First-principles data

Crystal	Symmetry	Case	Functional	Remark	Result
ordered Mg0.25Cd0.25Zn0.25Hg0.25Se	#6	2 + 2 superlattice	OFR2	doubtful	harmonic mean of the directional hole effective masses 0.250 m0
LaScPd2InGa	#10	1 + 1 superlattice	rMS-RPBEl	-	N(E) within ~0.4 eV of E_F 0.679 states/eV per atom
PtAu5	#123	-	rSCAN	-	N(E) within ~0.4 eV of E_F 0.357 states/eV per atom
TaNbPd	#127	1 + 1 superlattice	r2SCAN	doubtful	imaginary part of the refractive index at 589 nm 3.973